First-principles data

[revTPSS] chalcopyrite copper gallium diselenide: elastic stiffness coefficient c33 = 89.8 GPa, elastic stiffness coefficient c44 = 38.4 GPa, elastic stiffness coefficient c66 = 39.3 GPa
[PBE0] B-type samaria (remark: 4f levels left out): computed energy gap = 6.00 eV; vs lab value: Sm2O3 (B-form, C2/m): optical gap 5.04 eV (film, 298 K, UV absorption edge)